DFT results

| crystal | symmetry | theory | result |
|---|---|---|---|
| BaSnZr2O6 | Pmm2, No. 25 | SevenNet-l3i5 (machine-learned potential) | VRH shear modulus G 51.50 GPa; VRH-averaged elastic modulus E 133.9 GPa; polycrystalline Poisson's ratio ν (Hill average) 0.300; longitudinal sound speed in the polycrystalline material 5.589 km/s; polycrystalline transverse sound velocity 2.985 km/s; Debye temperature derived from elastic moduli 399.4 K |
| In6P5As | P-4m2, No. 115 | GFN1-xTB (tight binding) | VRH shear modulus G 22.87 GPa; VRH-averaged elastic modulus E 61.43 GPa; elastic stiffness c11 101.0 GPa; elastic stiffness c12 39.81 GPa; elastic stiffness c13 54.75 GPa; elastic stiffness c33 85.64 GPa |